## clean TiN(100), reaction C6H18NSi2* → CH3* + C5H15NSi2* at a full inhibitor layer of hexamethyldisilazane (bound by SiMe3(NHSiMe3) → Si2C6H18N* + ½ H2; 1.7 per nm²), cell footprint 1.78 nm²
r²SCAN+rVV10 results
remark: this method missed its lab check on layers' densities and losses; the products may lie far above their lowest places
reaction energy (to the adsorbed products): 0.81 eV